First-principles data

| formula | symmetry | system | theory | remark | result |
|---|---|---|---|---|---|
| (Zn, Hf) co-doped layered hexagonal AlN with 16.7% Zn and 16.7% Hf on the cation sites, layers held flat | - | on a wurtzite-phase (0001) template at +1% epitaxial strain, single quasirandom Al32Zn8Hf8N48 supercell | r2SCAN+rVV10 | the same calculation in HSE06 missed its lab check | calculated band gap (counting any defect levels) 1.21 eV |
| an As dangling bond (backed by two Ga) near the interface of Al2O3 on As-terminated GaAs(001) | - | 0.7 Å into the GaAs from interface 1, the upper As-terminated (001) face of GaAs against Al2O3, total charge 0, reaction: among the atoms of As-H + HF, a step that breaks As-H and F-H and forms As-As and H-H | HISS | one path at one site in one model; a more direct path may be much lower; a doubtful saddle; no saddle lies above both ends; not checked against measurements | energy of the activated complex (ref. charge-neutral passivated site alone and free HF) -0.12 eV |
| In-Ga-Zn oxide (amorphous, 3:1:1 metal atomic ratio) | - | O atom (bonded to 4 In; 3.98 Å from the defect) at an O vacancy (charge 0; the missing O was bonded to 2 In and 2 Zn; nearest metals Zn at 1.6 Å, Zn at 1.8 Å, In at 1.8 Å, In at 2.5 Å and Zn at 3.7 Å) | LAK on r2SCAN geometries | such values missed their lab check; a learned potential made the glass | NQCC C_Q for ¹⁷O 2.45 MHz |
| bare zinc-blende ZnS(110) | - | etch step *ZnCl + HCl(g) → *ZnCl-Cl + H (on 1 S) (HCl splitting its H-Cl bond; once the site has reacted with 1 HCl), periodic surface cell, 1.22 nm² in area | ωB97M-V//r2SCAN+rVV10 | not checked against measurements; a barrierless path may exist; a higher saddle may lie on the way; the saddle covers only a later part of the step; the saddle covers only part of the step | transition-state energy relative to the final state, ETS − EFS 0.17 eV |
| H2* → 2 H* on Al/Ni-terminated NiAl(110) at 14.9 H nm⁻² precoverage | - | slab area 0.94 × 10⁻¹⁴ cm² per cell | optB88-vdW//rev-vdW-DF2 | the same calculation in rev-vdW-DF2 missed its lab check on clean surfaces' barriers; DFT didn't follow the whole path; it binds differently on the clean surface | TS energy shift, covered minus clean surface, gas-referenced 0.05 eV |
| wurtzite GaN | P6_3mc | defect pair of substitutional As on the N site and substitutional Mn on the Ga site, charge -1, spin 5/2, about C3v symmetry, nucleus: Ga with 4 N at 1.90 to 1.99 Å, 2.84 Å from the atom with the most spin, mean of 3 alike | PBEsol on HSE06 geometries | the isotropic part lacks core polarization | gallium-69 contact hyperfine constant 3.35 MHz; b(⁶⁹Ga) (axial hf term, A∥ = a + 2b) -0.61 MHz |
| corundum (Al2O3) | - | substitutional Mo on the Al site, spin state with total moment 2 μB for defect charge +1 and 3 μB for defect charge 0 | DD-r2SCAN | such barriers missed their lab check, and real ones can be far lower | classical hole trapping barrier from configuration-coordinate potential energy curves, defect charge 0 before capture 2.20 eV; Marcus-theory energy barrier to hole capture, initial charge 0 2.01 eV |
| Si–Si bond cleavage by water in the Si cluster model SiH(SiH3)2-SiH3 in the aqueous phase | - | extra explicit H2O: 2, medium: pure water, mechanism: direct with no adduct | ωB97M-V/SMD//B3LYP-D4 | this method missed its lab check; the change with temperature is unreliable | overall free-energy barrier ΔG‡ (80 °C, largest climb from the reactants or any earlier minimum) 160.5 kJ mol⁻¹; decadic logarithm of the Eyring–Polanyi rate per bond in s⁻¹ at 80 °C in neat water -10.9; overall free-energy barrier ΔG‡ (160 °C, largest climb from the reactants or any earlier minimum) 173.3 kJ mol⁻¹; decadic logarithm of the Eyring–Polanyi rate per bond in s⁻¹ at 160 °C in neat water -7.9 |
| ZrHfO4 | Pc | defect pair of substitutional Ga on the Hf site and substitutional N on the O site, polar orthorhombic phase, Hf and Zr in alternate (001) planes, charge +2, on the O site with 2 Hf at 2.12 to 2.24 Å and 2 Zr at 2.15 to 2.26 Å, atom: O with 1 N at 1.47 Å, 1 Hf at 2.25 Å and 2 Zr at 2.26 to 2.30 Å, 1.5 Å from the defect | r²SCAN | - | O Bader charge q (ground state) -0.92 e; Bader charge difference Δq of O (defective minus pristine crystal) 0.42 e |
| bare Au(111) | - | ordered monolayer of the alcohol C10H5F17O (R-OH → RO* + ½ H2, R = 1H,1H,2H,2H-perfluorodecyl), 2.29 molecules per nm², 1 per cell | rev-vdW-DF2 | not checked against measurements; without the herringbone reconstruction | reaction energy per molecule relative to the uncoated surface and gas-phase molecules (negative = favorable) 0.20 eV; ΔE_rxn per unit area (vs uncoated surface + gas, negative if exothermic) 0.4 eV/nm²; bare-surface work function Φ0 5.48 eV |
| transition state of the gas-phase insertion MoCp2Cl2 + SiF2 → Mo(SiClF2)Cp2Cl | - | singlet reaction channel | ωB97X-D3(BJ) | spin-contaminated | imaginary-mode wavenumber (magnitude) 495 cm^-1; Σq_Hirshfeld (atoms of reactant 1) 0.30 e; absolute net spin population of the first-reactant fragment 0.25 |
| amorphous In-Ga-O with In:Ga = 2:1 | - | H atom (neighbours In at 1.75 Å (which has 6 O); nearest O at 2.49 and 2.55 Å) at interstitial H (charge -1; as H on metal; nearest metals In at 1.7 Å, Ga at 2.6 Å, In at 2.8 Å, In at 3.0 Å and In at 3.4 Å) | LAK on r2SCAN geometries | such values missed their lab check, which had only other elements; a learned potential made the glass; usually not the lowest form at this charge; includes a lasting rearrangement of the glass | electric quadrupole coupling constant C_Q of the ²H nucleus 0.062 MHz; electric-field-gradient (EFG) asymmetry η 0.07 |